compound & symmetry & theory & n-type DOS effective mass [mₑ] & electron effective density of states (Nc) at 300 K [cm^-3] & energy distance from the lowest conduction band to the next [eV] & valence-band hole effective mass [mₑ] & m*$_{DOS}$,h [mₑ] & effective density of states in the valence band at 300 K [cm^-3] \\
\hline
TaSrON$_{2}$ & C2/m & r²SCAN & 1.5 & 4.6e+19 & 0.60 & 2.6 & 11 & 9.2e+20 \\